| Compound | Space group | Case | expt. | Functional | Remark | Result |
|---|---|---|---|---|---|---|
| Nb3VN5 | No. 8 | - | - | PBEsol | - | volume per atom 10.6 Å^3/atom |
| brookite TiO2 | Pbca | (010) surface, 4.6 Å film | TiO2 (brookite, Pbca): mean surface energy = 1 J/m² (calorimetry) | BLYP | doubtful: it includes the strain energy of another functional's geometry | surface energy σ 0.63 J/m2 |
| AgCuGeSe3 | No. 9 | (010) facet, 12.1 Å film | - | HSE06 | - | valence band maximum below the vacuum level 5.55 eV |
| Ta2Ru3Pd3 | No. 47 | Zn_Pd center (next to 2 Pd, 6 Ru and 4 Ta), 1 in 12 | - | optPBE-vdW | - | substitutional energy 0.15 eV |
| MnFe2F8 | No. 121 | (101) facet, 4.3 Å film | - | r2SCAN | not the ground state | calculated electronic band gap 0.53 eV |
| MoVPt2Se8 | No. 3 | neutral Vac_Pt center (site 1 of 2), 24-atom cell, from the pure elements | - | rVV10 | - | ΔE_f 1.65 eV |
| SrMgGe3 | No. 63 | (001) facet, 8.1 Å film | - | r2SCAN | - | near-Fermi-level density of states (DOS, window half-width ≈ 0.2 eV) 0.285 states/eV per atom |
| BaNi2Sn2O7 | No. 139 | - | - | HISS | not the ground state | largest atomic spin magnetic moment 1.778 μ_B |